First-principles data

* freestanding Hf0.5Zr0.5O2 membrane with (001) faces and 6 cation layers, derived from the monoclinic P21/c polymorph, Hf and Zr in alternate planes, with 2 HF taken up on each face per 27 Å² cell: r2SCAN+rVV10 (remark: not checked against measurements; sensitive to the arrangement of H) mean bond length of F bound to 1 cation (at the face with the higher vacuum level) 1.96 Å, mean Bader charge of F bound to 1 cation (at the face with the higher vacuum level) -0.73 e, mean cation–F bond length for 2-coordinate F on the higher-vacuum-level side 2.15 Å, average Bader charge of F bonded to 2 cations at the surface with the higher vacuum level -0.77 e, mean cation–O bond length for 3-coordinate O on the higher-vacuum-level side 2.09 Å, average Bader charge of O bonded to 3 cations at the surface with the higher vacuum level -1.30 e
* the transition state of the gas-phase abstraction SnCl4 + SiH3 → SnCl3 + SiH3Cl, doublet path: ωB97X-D3(BJ) Sn···Cl separation in the bond undergoing cleavage 2.54 Å, order of the breaking tin-chlorine bond from Mayer analysis 0.58, distance between the Si and Cl atoms of the bond being made 2.51 Å, BO_Mayer(Si–Cl) of the forming bond 0.51
* phase change Mn2(CO)10 (solid) → Mn2(CO)10 (gas), molecular crystal, space group C2/c, 2 formula units per primitive cell: rev-vdW-DF2 (remark: this method missed its lab check on differences between like compounds; probably too high, as the crystal has no thermal expansion or disorder) entropy change from crystal to vapour at 298 K and a pressure of 1 bar 222 J/(mol K)
* Ga3Ta (I4/mmm), r2SCAN structure: HSE06 + Boltzmann transport with a constant relaxation time (remark: the same calculation in r2SCAN missed its lab check on Hall coefficients for a constant mean free path; the mean Hall coefficient's sign depends on the scattering that is assumed) ordinary low-field Hall coefficient RH for B ∥ a at 295 K (negative for electrons) -26.7 ×10⁻¹⁰ m³/C, ordinary weak-field Hall coefficient at 295 K with the field along the c axis (negative for electron-like carriers) 51.9 ×10⁻¹⁰ m³/C, low-field ordinary Hall constant at 295 K, averaged over field directions (positive if hole-like) -0.486 ×10⁻¹⁰ m³/C
* amorphous multicomponent oxide with In, Ga and Zn cations in a mole ratio of 2:1:1, In atom (bonded to 6 O; 2.57 Å from the defect) at interstitial H (charge +1; as a hydroxyl; nearest metals Zn at 2.5 Å, Ga at 2.5 Å, In at 2.6 Å, Ga at 2.7 Å and In at 2.8 Å): HSE06 on r2SCAN geometries (remark: such values missed their lab check, which had only other elements; a learned potential made the glass) ¹¹⁵In NMR quadrupolar coupling parameter C_Q -59 MHz
* gas-phase abstraction reaction of Cl atoms with Ga(CH3)3 to give Ga(CH2)(CH3)2 and HCl: transition-state theory with Eckart tunneling on PBE0-D3(BJ)//ωB97X-D3(BJ) (remark: overstated, as the saddle lies below the reactants; the pair may be trapped as a complex) log10(k∞/cm³ molecule⁻¹ s⁻¹) at 100 °C -9.4, log10(k∞/cm³ molecule⁻¹ s⁻¹) at 200 °C -9.3, log10(k∞/cm³ molecule⁻¹ s⁻¹) at 300 °C -9.3, log10(k∞/cm³ molecule⁻¹ s⁻¹) at 400 °C -9.3
* GeO2/Ge(001) structure after nitridation, Ge atom (bonded to 2 N at 1.87 to 1.88 Å and 2 Ge at 2.46 to 2.57 Å; 0.8 Å into the Ge from the interface) in a stack: PBEsol ΔSCF on HSE06 geometries (remark: atoms' shifts narrowly missed their lab check; one small model of the interface) core-level shift (CLS) of Ge 2p from its mean binding energy at interior sites of the germanium layer 0.61 eV, Ge 2p binding-energy shift in the initial-state approximation, referenced to the mean line inside the germanium 0.25 eV, Ge 2p final-state shift vs. the mean BE inside the Ge layer 0.36 eV
* amorphous SiO2 with 4.1 OH per 100 Å² of surface, reaction O-H* + Hf(NMe2)4 → O-Hf(NMe2)3* + HNMe2 (Hf(NMe2)4 = tetrakis(dimethylamido)hafnium) at a full inhibitor layer of 1,3-dimethylimidazol-2-ylidene (bound by IMe + H* → C5H9N2*; 0.7 per nm²), 1.45 nm² cell, gas at 10 Pa: transition-state theory on ωB97M-V//r2SCAN+rVV10 (remark: not checked against measurements; from a constrained structure, not a true saddle; one patch of a glass that a learned potential made; the slab has a lower form; with estimated vibrations) log10(r_net / s⁻¹) per site at 150 °C, competing reactions neglected 4.0, log10(r_net / s⁻¹) per site at 250 °C, competing reactions neglected 2.8, log10(r_net / s⁻¹) per site at 350 °C, competing reactions neglected 1.5
* m-hafnia, defect pair of a F-for-O substitution and an O vacancy, on the O site with 3 Hf neighbours at a mean 2.08 Å and the O site with 3 Hf neighbours at a mean 2.08 Å, net spin 0 μB at charge +3 and 1 μB at charge +2: HSE (remark: the pair isn't bound at some charges) (+3/+2) CTL above the VBM 3.50 eV, (+3/+2) CTL below the CBM 2.22 eV
* silicon, Si self-interstitial, charge +1, spin 1/2, about C3v symmetry, nucleus: Si with 4 Si at 2.35 to 2.39 Å, 5.19 Å from the atom with the most spin: r2SCAN on HSE06 geometries (remark: this charge is never the stable one; rough, as it's sensitive to the k-mesh; the isotropic part lacks core polarization) ²⁹Si isotropic hf coupling (Axx + Ayy + Azz)/3 -10.1 MHz, anisotropic ²⁹Si hyperfine constant b (A∥ = a + 2b) -1.79 MHz
* Rh (Fm-3m): PBEsol on rescaled r2SCAN geometries (remark: not checked against measurements) bulk ballistic conductance per unit area along [001] at 300 K 2.39 ×10¹⁵ S/m²
* B2 nickel monoaluminide (Pm-3m), vanadium-for-Al substitution: RPBE (remark: not checked against measurements) principal value of the isotropic elastic dipole tensor, P (positive = expansive) 0.8 eV